First-principles data

compound & system & functional & remark & formation energy relative to the H-passivated site (q = +1) [eV] & formation energy relative to the H-passivated site (q = 0) [eV] \\
\hline
an N dangling bond (backed by two Si) near the interface of nitrided SiO2 on Si(110) & 0.2 Å into the Si from interface 2, Fermi level at the VBM of Si, against H2 molecules & HISS & one site in one model; the defect moves or rebonds away from this site; not checked against measurements & 0.54 & 1.21 \\